First-principles data

Formula, Symmetry, System, Functional, Remark, Result
CH3NH3SnCl3, Pm, -, r2SCAN with spin-orbit coupling, -, fraction of the CBM spin texture along a single axis (r2SCAN) 88 %; r²SCAN spin-splitting energy ΔE at the CBM 240 meV; r2SCAN share of the spin texture along one axis near the VBM 61 %; r2SCAN spin splitting at the valence band maximum 23 meV; Rashba parameter at the conduction band minimum (r2SCAN) 1.63 eV Å
AgBe2P3Zn2, R-3m, -, DFT (r2SCAN), -, volume 16 Å³ per atom
CaO6SrTe2, P21/c, -, DFT (r2SCAN), -, high-frequency dielectric constant ε_∞ (r2SCAN) 3.61
HfNO2Y, R3m, "gap: HSE06, wavelength: 589, thickness: 500", "r2SCAN+rVV10 with independent particles and HSE06's gap, where absorption reaches 1 per μm", "by direct transitions alone, 0.53 eV above the indirect gap", threshold energy hν for an absorption coefficient of 1 per micron 3.87 eV
thallium antimony sulfide, Pm, "gap: HSE06, wavelength: 589, thickness: 500", "an independent-particle absorption spectrum (r2SCAN, shifted to HSE06's gap)", -, computed absorption onset offset E_onset − E_g 0.18 eV; spread in the absorption edge across light polarizations 0.38 eV; absorption coefficient at 589 nm 21.85 per μm; theoretical maximum solar cell efficiency for a film 500 nm thick 25.3 %; n(589 nm) 4.08; birefringence at 589 nm 1.375
AlF6InRb2, Cm, -, r2SCAN+rVV10, -, formation energy -3.2 eV/atom
GaIn2Ni3, P6/mmm, -, "phonons alone in r2SCAN, at 300 K", -, electron MFP at 300 K from r²SCAN 20.2 nm
B2Ir5SiZn2, P4/mbm, -, DFT (PBEsol), -, "direction-averaged CLTE (PBEsol, full QHA, T = 300 K) 8.7 ppm/K; proportion of the expansion from γ > 0 modes offset by γ < 0 modes at 300 K in PBEsol 0.0 %"
ordered TlI1.5Br0.5, I4mm, "gap: HSE06, wavelength: 1550, thickness: 500", "r2SCAN+rVV10 with independent particles and HSE06's gap, at 1550 nm", -, refractive index at 1550 nm (for photon energies below the direct gap) 2.58; birefringence at 1550 nm (if below the direct band gap) 1.099
BaPbHf2S6, Pmn21, -, "r2SCAN, of the electrons alone, at long wavelengths", -, refractive index anisotropy (Δn) 0.017; refractive index n 2.966
AuK2Sb, Cmcm, -, GW (G₀W₀@r2SCAN), -, computed band gap E_g 1.9 eV
Be3Ir, Pm-3n, -, DFT (r2SCAN), -, net spin moment 0.0 μB per atom
Al2Be3F14Na2, P1, -, r2SCAN+rVV10, without LO-TO splitting, maximum zone-center phonon frequency (no LO-TO splitting) 996 cm⁻¹
SrAuP, Pnma, -, hybrid DFT (HSE06), -, computed min. direct gap 0.84 eV
scheelite-type potassium perrhenate, -, "gap: HSE06, wavelength: 589, thickness: 500", r2SCAN with independent particles and HSE06's gap, -, spread in the absorption edge across light polarizations 0.03 eV; absorption coefficient at 589 nm 0.00 per μm; ε_∞ (IPA) 3.35; Abbe value 31.4
As2AuI8Li, C2, -, hybrid DFT (HSE06), -, computed min. direct gap 2.17 eV
CLi2S3, C2/c, -, DFT (r2SCAN), -, calculated density 1.72 g cm⁻³; energy relative to competing phases 171 meV/atom; cohesive energy E_c 3.86 eV/atom
SrThBr6, Pmma, -, r2SCAN+rVV10, -, calculated density 5.57 g cm⁻³; energy relative to competing phases 32 meV/atom; cohesive energy E_c 4.26 eV/atom
KLiS, P4/nmm, -, strained cells' stresses (r2SCAN), -, P-wave modulus (AMSET input) 56 GPa
As3Br3O3, P31m, -, hybrid DFT (HSE06), -, computed min. direct gap 3.77 eV
Zr2AuIn, I4/mmm, -, DFT (PBEsol), -, Allen–Dynes logarithmic average frequency 11.3 meV; intrinsic London penetration depth 45 nm; coherence length ξ of the defect-free superconductor 271 nm; superconducting gap variation over the Fermi surface 39 %; λ_ep⟨(ħω)²⟩ 118 meV²
Os3TcZr4, Im-3m, -, isotropic Eliashberg theory in r2SCAN, -, r2SCAN superconducting transition temperature from isotropic Eliashberg theory 0.0 K
lutetium arsenate, Cmcm, -, DFT (r2SCAN), -, static k value 12
Ag5Sn, R32, -, DFT (r2SCAN), -, formation energy 0.0 eV/atom
CdI2-type GeI2, P-3m1, -, r2SCAN+rVV10, -, electron density-of-states effective mass 0.42 m0; electron effective mass in the lightest direction 0.25 m0; heaviest principal electron mass 1.60 m0; splitting between the lowest and next conduction bands at the conduction band minimum 0.46 eV; valence-band DOS effective mass 5.01 m0; hole effective mass in the lightest direction 1.02 m0
Sc2RhO2, I4/mmm, "wavelength: 633, thickness: 10", DFT (PBEsol), -, lowest plasma energy E_p over electric-field directions 1.85 eV; reflectance R at λ = 633 nm 23 %; quasi-static Q_LSPR (−ε_1/ε_2) at 633 nm 0.00; L* value 62; CIE a* -3; b* value -15
W2NiB2, Immm, -, DFT (r2SCAN), -, spin polarization P of the electric current (P < 0 for minority spin) 0.0 %; smallest principal value of the plasma frequency tensor 3.32 eV; maximum plasma frequency over all directions 3.47 eV; resistivity–mean free path product 18.1 10⁻¹⁶ Ω m²; resistivity times electron mean free path along the axis where the product is smallest 17.9 10⁻¹⁶ Ω m²; resistivity times electron mean free path along the axis where the product is largest 18.5 10⁻¹⁶ Ω m²
Au5H15K2Na3, C2/m, -, hybrid DFT (HSE06), -, computed band gap E_g 1.3 eV
BaTe3, P-421m, -, hybrid DFT (HSE06), -, computed min. direct gap 1.60 eV
Cu3Li2Si, R-3m, -, r2SCAN+rVV10, -, formation energy -0.2 eV/atom
sodium hexathiohypodiphosphate, C2/m, -, r2SCAN+rVV10, -, calculated density 2.17 g cm⁻³; energy relative to competing phases -46 meV/atom; cohesive energy E_c 3.52 eV/atom
SrCaI2Br2, C2/m, -, r2SCAN+rVV10, -, net spin moment 0.0 μB per atom